DFT results

- the reaction CH3NHCH2* → CH3NHCH* + H* on Ir(111): rev-vdW-DF2 length of the breaking C-H bond in the transition state 1.44 angstrom, abs(ν_imag) at the TS, rigid slab 709 1/cm, net QTAIM charge on the adsorbate in the transition state 0.00 e, ZPE correction to the forward barrier -0.15 eV
- surface reaction CH3NC(CH3)NCH2_ads → CH3CNCH2_ads + CH3N_ads at the Ni/Si-terminated (111) surface of NiSi: optB88-vdW//rev-vdW-DF2 (remark: not checked against measurements) ΔE_rxn (species adsorbed separately) -0.26 eV
- W(110) (clean surface), reaction C5H13O2Si* + H2 → C5H14O2Si + H* at a full inhibitor layer of trimethoxy(propyl)silane (bound by Si(nPr)(OMe)3 → SiC5H13O2* + CH2O* + ½ H2; 2.0 per nm²), 1.48 nm² supercell, gas pressure 10 Pa: transition-state theory on r²SCAN+rVV10 (remark: this method missed its lab check on layers' densities and losses; the reference surface relaxed to a lower form) E_a for desorption of the gaseous product (Arrhenius, 250 °C) 1.68 eV, log10(A_des / s⁻¹) for the gaseous product at 250 °C 21.5, log10 of the rate coefficient for desorption of the gaseous product in s⁻¹ at 250 °C 5.4
- free pair of neutral hydrogen and iridium atoms, lowest electronic state found, classical scattering, repulsive part of the potential, Ir projectile on a stationary H target, lab-frame energy: scalar-relativistic r²SCAN (remark: not checked against measurements) nuclear stopping cross section at 19169 eV 233 eV Å², nuclear stopping cross section at 57507 eV 353 eV Å², nuclear stopping cross section at 191691 eV 459 eV Å², nuclear stopping cross section at 575074 eV 510 eV Å²
- gas-phase dissociation SnCl3(NMe2) → SnCl2(NMe2) + Cl: B2GP-PLYP-D3(BJ)//ωB97X-D3(BJ) (remark: not checked against measurements) BDE at 0 K 3.21 eV
- the gas-phase reaction [CaMe2]2 → 2 CaMe2: ωB97M-V//PBE0-D3(BJ) (remark: not checked against measurements) 298 K dissociation enthalpy 207.4 kJ mol⁻¹, ΔG (298 K, 1 bar) 155 kJ mol⁻¹, ΔG (500 K, 1 bar) 119 kJ mol⁻¹, ΔG (700 K, 1 bar) 84 kJ mol⁻¹
- the gas-phase ion-pair formation e⁻ + SnH3(SMe) → SnH2(SMe)⁺ + H⁻ + e⁻: r²SCAN-D4//ωB97X-D3(BJ) (remark: not checked against measurements) thermodynamic threshold (T = 0 K) 9.35 eV
- dimerized Si(100)-(2×1) with one terminal Si-F bond per dimer atom, etch step (*Si)SiF3 + HCl(g) → *SiH + SiClF3(g) (HCl breaking the last Si-Si back bond; once the site has reacted with 2 F2), cell area 1.18 nm²: r²SCAN+rVV10 (remark: its k-points omit Γ, so the gap may be too wide; may include the relief of strain in an etched pit) highest occupied energy level of the slab relative to vacuum after the reaction step and removal of any gaseous product -6.77 eV, vacuum-aligned lowest unoccupied level of the product slab, free of gaseous products -5.15 eV
- a-HfO2 functionalized with OH at 6.7 groups/nm², C atom (bonded to 3 F and C; C-F 1.33 to 1.38 Å, C-C 1.51 Å) of intact adsorbed hexafluoroacetylacetone (enol), θ = 0.84 nm⁻²: r²SCAN+rVV10 (remark: one small patch, and a learned potential made the glass; at best metastable, as a reacted form is lower; a bond of the surface opens) height h above the top non-H atom of the adsorbate-free slab 0.8 angstrom
- Mo (Im-3m), (112)[-1-11] shear at a constant hydrostatic pressure of 8 GPa, other stress components relaxed, stress and strain relative to the hydrostatic state: r2SCAN meta-GGA enthalpy per atom relative to the unsheared state at a shear strain of 19.2% 218.4 meV atom⁻¹, enthalpy per atom relative to the unsheared state at a shear strain of 21% 248.3 meV atom⁻¹
- organosilicate glass (SiCOH) with CH2 as a quarter of its bridges (modelled as Si32C16O48H32), reaction Si-C + NH3 → Si-NH2 + H-C of one molecule with one Si-C bond, at one 1.88 Å bond picked for a low transition state, with the attacked Si bonded to 1 O and 3 C, and the leaving C to 2 H and 2 Si at angles of 103°, 112° and 120° to the bond: r²SCAN+rVV10 (remark: this method missed its lab check on reaction energies; the glass is a bond-switching model) ΔG_rxn (25 °C, each gas at 1 bar) 0.12 eV, ΔG_rxn (400 °C, each gas at 1 bar) 0.68 eV, ΔG_rxn (900 °C, each gas at 1 bar) 1.38 eV
- SO2 on clean TiN(100), molecular adsorption, coverage 0.86 nm⁻²: r²SCAN+rVV10 (remark: this method missed its lab check) adsorbate binding energy E_b (more negative = stronger binding) -2.99 eV
- aniline adsorbed on hydroxylated bixbyite Y2O3(111), with 3.1 bridging OH per nm², molecular adsorption, coverage 0.52 nm⁻²: r²SCAN+rVV10 (remark: a bond of the surface opens) shortest N(adsorbate)-Y(surface) bond length 2.56 angstrom, length of the shortest N-H···O H-bond, measured from the adsorbate H atom to the acceptor 1.75 angstrom, largest change in N-H bond length on adsorption 0.030 angstrom
- cubic AsBaPt, at the r2SCAN equilibrium geometry: LAK + Boltzmann transport with a constant mean free path (remark: the same calculation in r2SCAN missed its lab check; without dispersion, so weakly bound layers or chains may lie too far apart; the mean Hall coefficient's sign depends on the scattering that is assumed) ordinary Hall coefficient for ω_cτ ≪ 1 at 295 K (R_H < 0 for electrons) 29.9 ×10⁻¹⁰ m³/C
- Si2Ti (Fddd), Ti self-interstitial (Ti_i), a < b < c: DFT (PBEsol) (remark: the same calculation in r2SCAN missed its lab check on diffusion in compounds) migration energy along a 0.94 eV, activation energy for diffusion along a (formation + migration), stoichiometric crystal at 300 °C 5.03 eV, migration barrier along b 1.04 eV, b-axis diffusion activation energy, E_f + E_m, stoichiometric crystal at 300 °C 5.13 eV, migration barrier along c 0.94 eV, E_a of diffusion along [001], formation energy included, stoichiometric material at 300 °C 5.03 eV
- 4H-CSi, B–H defect pair (B_C–H_i), lowest formation energy configuration for each q: HSE06 hybrid DFT (remark: the pair may not be bound; not checked against measurements) P_min (q = -2, E_F at VBM), lowest principal value of the elastic dipole tensor P_ij (P > 0 for expansion) 6.8 eV, middle eigenvalue of the elastic dipole tensor, charge state -2, E_F at the valence band maximum (positive for lattice expansion) 9.2 eV, largest elastic dipole eigenvalue at charge -2, Fermi energy at the valence-band maximum (positive if the lattice expands) 20.1 eV
- gaseous C2F5Br, name: bromopentafluoroethane: binary-encounter-Bethe (BEB) theory on Hartree-Fock orbitals with an ωB97M-V threshold (remark: not checked against measurements) peak total electron-impact ionisation cross-section 10.5 Å², electron energy at the ionization cross section maximum 104 eV
- free pair of neutral phosphorus and molybdenum atoms, lowest electronic state found, relative to the separated-atom limit: scalar-relativistic PBE0 (remark: not checked against measurements) interatomic potential energy U(r) at r = 0.2 Å 11390.0 eV, interatomic potential energy U(r) at r = 0.25 Å 6972.2 eV, interatomic potential energy U(r) at r = 0.3 Å 4564.2 eV, interatomic potential energy U(r) at r = 0.35 Å 3168.3 eV, interatomic potential energy U(r) at r = 0.4 Å 2277.1 eV, interatomic potential energy U(r) at r = 0.45 Å 1630.6 eV
- initially bare bixbyite In2O3(111), after adsorbing 20.3 H per nm², 1.78 nm² cell: r²SCAN+rVV10 (remark: a rebuilt layer, which a real surface needn't reach; electrons probably enter the slab's conduction band, so it's sensitive to the cell and method) average Bader charge, before surface modification, on surface O atoms that receive 1 added H -1.27 e, mean net atomic charge (Bader) after modification, surface O with 1 added H neighbours -1.28 e, average initial length of the O–In back bonds left unbroken by the modification, for surface O atoms that bond to 1 added H 2.162 angstrom, mean d(O–In) of intact back bonds, post-modification, surface O with 1 added H 2.247 angstrom
- SiH4 on F-passivated α-Al2O3(0001) with 5.1 terminal and 5.1 bridging F per nm², molecular adsorption, coverage 0.73 nm⁻²: rev-vdW-DF2//r²SCAN+rVV10 (remark: not checked against measurements) adsorbate binding energy E_b (more negative = stronger binding) -0.25 eV
- fifth intermediate in the aqueous cleavage of the Si-N bond of SiF3-N(SiH3)2 (a cluster model of silicon nitride) by water (helped by F⁻), 3 further explicit waters, etchant at 1 mol/L, associative path; at this point: adduct: B3LYP-D4/C-PCM Si–N distance to the leaving group 1.855 angstrom, d(Si–O) of the new bond 1.643 angstrom, ∠(new bond, bond to LG) 121 °
- amorphous Ga-Zn-O with Ga:Zn = 5:1, O atom (bonded to 3 Ga at 1.86 to 1.90 Å) (the 3rd highest in coupling of 3 such), non-defective cell, melt-quench realization 2: r²SCAN with semicore states (remark: such values missed their lab check; a learned potential made the glass) ¹⁷O quadrupolar coupling constant C_Q 4.61 MHz
- bare RuAl(110), F atom (in F5Mo; bonded to Mo, and to Al of the surface; F-Mo 2.06 Å, F-surface Al 1.84 Å) of reacted MoF6 (split into F5Mo (on Al and Ru) and F (on Al and Ru)), coverage 1.00 per nm²: r²SCAN ΔSCF on r²SCAN+rVV10 geometries (remark: its lab check passed, but had no case like this; other products may be lower) BE(F 1s) relative to the Fermi edge with single-line experimental calibration 685.06 eV
- gas-phase reaction e + MoOFCl → MoOF + Cl⁺ + 2e: CCSD(T)//ωB97X-D3(BJ) (remark: not checked against measurements; some of this molecule's thresholds have a large triples correction) thermodynamic threshold (T = 0 K) 17.18 eV
- the aqueous equilibrium [Zn(H2O)6]²⁺ + CH4N2S ⇌ [Zn(CH4N2S)(H2O)5]²⁺ + H2O, ligand, in any protonation state: thiourea: DLPNO-CCSD(T)/CBS//B3LYP-D4 plus ωB97M-V/SMD solvation with no outer waters (remark: the same calculation in ωB97M-V/SMD missed its lab check; the method's mean absolute error on like measurements is 9.5 log units) log stability constant (log₁₀ K) at 25 °C -1.1
- adsorbate-free Al(100), recoil ejection of Al from the surface, kick 25° from the outward normal at a random open azimuth to the Al atom, which has 8 Al-Al bonds to the surface and is outermost, 1.27 nm² cell at 0 K, one trajectory after a recoil of 5.666 eV: r²SCAN molecular dynamics outward normal displacement of Al at t = 9.88 fs 0.56 angstrom, outward normal displacement of Al at t = 18.82 fs 1.05 angstrom, outward normal displacement of Al at t = 28.19 fs 1.54 angstrom, outward normal displacement of Al at t = 38.02 fs 2.02 angstrom, outward normal displacement of Al at t = 50.18 fs 2.57 angstrom, outward normal displacement of Al at t = 61.33 fs 3.01 angstrom
- elementary step *Si2H6 + *Cl → *SiH3SiH2 + *HCl on the Si-terminated (011) surface of IrSi (b < a < c setting): harmonic transition-state theory on rev-vdW-DF2 (remark: this method missed its lab check on barriers) log10 of the forward reaction rate per site in s⁻¹ at unit coverages and 200 °C 0.0, log10 of the forward reaction rate per site in s⁻¹ at unit coverages and 300 °C 2.2, log10 of the forward reaction rate per site in s⁻¹ at unit coverages and 400 °C 3.7
- dissociative (e,2e) reaction of gas-phase SiS yielding Si⁺ and atomic S: r²SCAN-D4//ωB97X-D3(BJ) (remark: not checked against measurements) thermodynamic threshold (T = 0 K) 14.54 eV
- amorphous SiO2 with 4.1 OH per nm², MoO2Cl2 adsorbed on a full inhibitor layer of pinacolborane (bound by HBpin + H* → BC6H12O2* + H2; 2.8 per nm²), 1.45 nm² cell: ωB97M-V//r²SCAN+rVV10 (remark: not checked against measurements; one patch of a glass that a learned potential made; the reference layer relaxed to a lower form; the slab has a lower form) E_ads of the molecule (negative = bound) -0.51 eV
- amorphous In-Ga-O with In:Ga = 1:1, In atom (bonded to 5 O; 3.77 Å from the defect) at an O vacancy holding one H (charge +1; as H on metal; the missing O was bonded to 4 In; nearest metals In at 2.2 Å, In at 2.3 Å, In at 2.4 Å, In at 2.5 Å and In at 3.7 Å): LAK on r²SCAN geometries (remark: such values missed their lab check, which had only other elements; a learned potential made the glass) ¹¹⁵In NQCC (C_Q) -160 MHz
- reaction Co(tmeda)(C2H5)Cl* → Co(tmeda)(C2H4)Cl* + H* on Al/Co-terminated CoAl(110), tmeda: tetramethylethylenediamine: harmonic transition-state theory on r²SCAN+rVV10//rev-vdW-DF2 (remark: the same calculation in rev-vdW-DF2 missed its lab check on barriers; the energy of spin polarization is rev-vdW-DF2's; a pose with a barely broken bond is lower; the program warned about an electronic state; the slab's lower magnetic state isn't used) log10 of the reverse reaction rate per site in s⁻¹ at unit coverages and 300 °C 1.2
- pre-reaction complex of the gas-phase ligand exchange MoF6 + AlH3 → MoHF5 + AlH2F, singlet state: ωB97X-D3(BJ) molar entropy at 298 K and 1 bar referenced to the isolated reactants -97.7 J/(mol K), Hirshfeld group charge Q of the atoms originating from the first reactant 0.22 e